First-principles data

tetragonal LuZnSn2 [P4/nmm], r2SCAN lattice parameters and atomic positions by r2SCAN+SOC => ballistic conductance per unit area across the (001) plane 0.399 ×10¹⁵ S/m², ballistic conductance per unit area across the (100) plane 0.545 ×10¹⁵ S/m², ballistic conductance per unit area across the (110) plane 0.510 ×10¹⁵ S/m², ballistic conductance per unit area across the (101) plane 0.527 ×10¹⁵ S/m², ballistic conductance per unit area across the (111) plane 0.503 ×10¹⁵ S/m²
9R Li [R-3m] by TASK (remark: not checked against measurements) => ballistic conductance per unit area across the (0001) plane 0.787 ×10¹⁵ S/m², ballistic conductance per unit area across the (10-10) plane 0.759 ×10¹⁵ S/m², ballistic conductance per unit area across the (11-20) plane 0.781 ×10¹⁵ S/m², ballistic conductance per unit area across the (10-11) plane 0.759 ×10¹⁵ S/m², orientation-averaged ballistic conductance per unit area 0.764 ×10¹⁵ S/m²
AlB2-type BaGa2 [P6/mmm], r2SCAN structure by DFT (PBEsol) => ballistic conductance per unit area across the (0001) plane 0.172 ×10¹⁵ S/m², ballistic conductance per unit area across the (10-10) plane 0.336 ×10¹⁵ S/m², ballistic conductance per unit area across the (11-20) plane 0.339 ×10¹⁵ S/m², ballistic conductance per unit area across the (10-11) plane 0.301 ×10¹⁵ S/m²
hexagonal close-packed Zn by HSE06 hybrid DFT (remark: not checked against measurements) => ballistic conductance per unit area across the (0001) plane 0.848 ×10¹⁵ S/m², ballistic conductance per unit area across the (10-10) plane 0.705 ×10¹⁵ S/m², ballistic conductance per unit area across the (11-20) plane 0.752 ×10¹⁵ S/m², ballistic conductance per unit area across the (10-11) plane 0.764 ×10¹⁵ S/m², orientation-averaged ballistic conductance per unit area 0.794 ×10¹⁵ S/m²
orthorhombic Lu3Cu4Ge4 [Immm], relaxed using the r2SCAN functional, a the shortest axis and c the longest by DFT (PBEsol) => ballistic conductance per unit area across the (001) plane 0.200 ×10¹⁵ S/m², ballistic conductance per unit area across the (100) plane 0.318 ×10¹⁵ S/m², ballistic conductance per unit area across the (010) plane 0.234 ×10¹⁵ S/m², ballistic conductance per unit area across the (110) plane 0.311 ×10¹⁵ S/m², ballistic conductance per unit area across the (101) plane 0.312 ×10¹⁵ S/m², ballistic conductance per unit area across the (011) plane 0.239 ×10¹⁵ S/m²
orthorhombic HfNiSi [Pnma], after r2SCAN structural relaxation, unit cell with b < a < c by r2SCAN+SOC => ballistic conductance per unit area across the (111) plane 0.0681 ×10¹⁵ S/m²
tetragonal BaPd2Sb2 [P4/nmm], r2SCAN lattice parameters and atomic positions by DFT (PBEsol) => ballistic conductance per unit area across the (001) plane 0.171 ×10¹⁵ S/m², ballistic conductance per unit area across the (100) plane 0.515 ×10¹⁵ S/m², ballistic conductance per unit area across the (110) plane 0.517 ×10¹⁵ S/m², ballistic conductance per unit area across the (101) plane 0.481 ×10¹⁵ S/m², ballistic conductance per unit area across the (111) plane 0.497 ×10¹⁵ S/m²
YCd3 [Fm-3m], r2SCAN structure by r2SCAN meta-GGA => ballistic conductance per unit area across the (001) plane 0.452 ×10¹⁵ S/m², ballistic conductance per unit area across the (110) plane 0.480 ×10¹⁵ S/m², ballistic conductance per unit area across the (111) plane 0.515 ×10¹⁵ S/m²